Computed values

| Compound | Symmetry | Functional | Result |
|---|---|---|---|
| HfTi2Zn3 | P4/mmm | PET-OMat-S (machine-learned potential) | shear modulus (Hill average) 48.67 GPa; Young's modulus (Hill average) 127.6 GPa; elastic constant C11 139.5 GPa; elastic constant C12 99.27 GPa; elastic constant C13 99.22 GPa; elastic constant C33 137.8 GPa |
| AgZn2AlO4 | I-42m | PET-OMat-S (machine-learned potential) | shear modulus (Hill average) 33.39 GPa; Young's modulus (Hill average) 91.72 GPa; elastic constant C11 160.8 GPa; elastic constant C12 117.3 GPa; elastic constant C13 105.9 GPa; elastic constant C33 127.5 GPa |
| RuCu | Pmma | PBEsol | shear modulus (Hill average) 79.58 GPa; Young's modulus (Hill average) 214.5 GPa; Poisson's ratio (Hill average) 0.348; longitudinal speed of sound in a polycrystal 5.601 km/s; transverse speed of sound in a polycrystal 2.704 km/s; elastic Debye temperature 389.3 K |
| ordered Zn0.75Cd0.25SbP | P1 | PBEsol | shear modulus (Hill average) 25.31 GPa; Young's modulus (Hill average) 64.27 GPa; highest zone-centre vibration of the computed cell 414.7 cm⁻¹; energy of mixing from CdSbP and ZnSbP in the C2 structure 6.885 meV/atom; Poisson's ratio (Hill average) 0.270; longitudinal speed of sound in a polycrystal 3.809 km/s |